First-principles data

r²SCAN+SOC gives monoclinic Hf$_4$Zr$_4$C$_3$N$_5$ (space group Cm) a density of states N(E) averaged over approximately E$_F$ ± 0.4 eV of 0.249 states/eV per atom.